Simulation summary

* 2H-copper aluminum oxide, Ga_Cu defect, 1 in 8: r2SCAN unit-cell edge length a 2.839 angstrom, c 11.48 angstrom, average distance from the dopant site to its 2 nearest neighbors 2.041 angstrom, change in cell volume per atom 1.160 %
* SrMgAu5 in No. 119: r2SCAN+SOC mean density of states in a window of roughly ±0.2 eV centred on E_F 0.338 states/eV per atom
* HfS2Cl2, 2D sheet: PBEsol E_vac − E_CBM 4.28 eV
* Zr2TiN in P63/mmc: PET-OMat-S (machine-learned potential) Hill shear modulus 61.61 GPa, VRH Young's modulus 157.8 GPa, elastic stiffness c11 231.2 GPa, elastic stiffness c12 90.22 GPa, elastic stiffness c13 55.48 GPa, elastic stiffness c33 218.9 GPa